Compound; Symmetry; Case; Functional; Calculated Eg [eV]
Ga₂Al₂N₂AsP; No. 3; +0.5% biaxial strain in the (001) plane; GGA-PBE; 0.0
Hf₃Sn₃N₈; No. 146; -; DFT-LDA; 1.1